KIrSe2 in R-3m, No. 166 was studied in r²SCAN (remark: doubtful), where its hole mass (harmonic mean over directions) equals 0.858 m_e.